Computed values

TiMo<sub>3</sub>S<sub>8</sub> in Pmm2, neutral S vacancy (V<sub>S</sub>) (site 1 of 4), 24 atoms per supercell by r2SCAN+D3(BJ) → mean outward shift of the defect site's first shell of neighbours 0.132 Å, largest shift of a host atom 0.403 Å
Sn<sub>3</sub>Ge<sub>2</sub> in Cm, neutral Sn vacancy (V<sub>Sn</sub>) (site 1 of 6), 30 atoms per supercell by DFT (r2SCAN) → mean outward shift of the defect site's first shell of neighbours -0.669 Å, largest shift of a host atom 2.430 Å
Ca2MnGe2 in C2/m, neutral Ca vacancy (5-fold site), 30-atom cell by DFT (PBEsol) → mean outward shift of the defect site's first shell of neighbours 0.027 Å, largest shift of a host atom 0.210 Å
Y4CSn2 in I4/mmm, neutral C vacancy, 35-atom cell by DFT (r2SCAN) → mean outward shift of the defect site's first shell of neighbours 0.074 Å, largest shift of a host atom 0.277 Å
In<sub>4</sub>Ga<sub>3</sub>As<sub>4</sub>Sb<sub>3</sub> in Cm, neutral In vacancy (V<sub>In</sub>) (next to 3 As and 1 Sb), 42 atoms per supercell by DFT (r2SCAN) → mean outward shift of the defect site's first shell of neighbours -0.674 Å, largest shift of a host atom 2.444 Å
Al<sub>4</sub>Hf<sub>2</sub>ZrC<sub>6</sub> in R3m, neutral Zr-on-Hf antisite (Zr<sub>Hf</sub>) (site 1 of 2), 52 atoms per supercell by DFT (r2SCAN) → mean outward shift of the defect site's first shell of neighbours 0.014 Å, largest shift of a host atom 0.014 Å
KInP in C2/m, neutral P vacancy (V<sub>P</sub>), 36 atoms per supercell by DFT (r2SCAN) → mean outward shift of the defect site's first shell of neighbours -0.169 Å, largest shift of a host atom 0.207 Å
La<sub>2</sub>VPt<sub>3</sub>Si<sub>4</sub> in P-4m2, neutral Si-on-Pt antisite (Si<sub>Pt</sub>) (5-fold site), 30 atoms per supercell by DFT (r2SCAN) → mean outward shift of the defect site's first shell of neighbours 0.030 Å, largest shift of a host atom 0.113 Å
LaAg<sub>5</sub>Zn<sub>7</sub> in C2, neutral Zn vacancy (V<sub>Zn</sub>) (next to 4 Ag, 2 La and 6 Zn), 26 atoms per supercell by DFT (PBEsol) → mean outward shift of the defect site's first shell of neighbours -0.075 Å, largest shift of a host atom 1.396 Å
FeCo5Al6 in Cmmm, neutral Fe-on-Co antisite (site 2 of 3), 36-atom cell by DFT (PBEsol) → mean outward shift of the defect site's first shell of neighbours -0.012 Å, largest shift of a host atom 0.017 Å
Cs<sub>2</sub>GeSe<sub>4</sub> in P-1, neutral Cs vacancy (V<sub>Cs</sub>) (site 2 of 2), 28 atoms per supercell by DFT (r2SCAN) → mean outward shift of the defect site's first shell of neighbours 0.044 Å, largest shift of a host atom 0.166 Å
W<sub>3</sub>MoN<sub>4</sub> in Pmn2<sub>1</sub>, neutral N vacancy (V<sub>N</sub>) (next to 1 Mo and 5 W), 32 atoms per supercell by DFT (r2SCAN) → mean outward shift of the defect site's first shell of neighbours -0.029 Å, largest shift of a host atom 0.070 Å
La<sub>3</sub>Y<sub>2</sub>Sn<sub>3</sub> in P6<sub>3</sub>/mcm, neutral La-on-Y antisite (La<sub>Y</sub>), 32 atoms per supercell by DFT (r2SCAN) → mean outward shift of the defect site's first shell of neighbours 0.063 Å, largest shift of a host atom 0.084 Å
LiHfPtAl in F-43m, neutral Pt vacancy (V<sub>Pt</sub>), 32 atoms per supercell by DFT (r2SCAN) → mean outward shift of the defect site's first shell of neighbours -0.092 Å, largest shift of a host atom 0.167 Å
In<sub>4</sub>Al<sub>3</sub>Sb<sub>7</sub> in Cm, neutral In vacancy (V<sub>In</sub>) (site 1 of 4), 42 atoms per supercell by DFT (r2SCAN) → mean outward shift of the defect site's first shell of neighbours -0.385 Å, largest shift of a host atom 0.435 Å
TiSn<sub>2</sub>PtSe<sub>8</sub> in P3m1, neutral Se vacancy (V<sub>Se</sub>) (site 7 of 8), 36 atoms per supercell by r2SCAN+rVV10 → mean outward shift of the defect site's first shell of neighbours 0.033 Å, largest shift of a host atom 0.595 Å